{"formula": "ThZr2O6", "sg": "C2/m", "xc": "DFT-r2SCAN", "volume per atom [Å3/atom]": 14.7}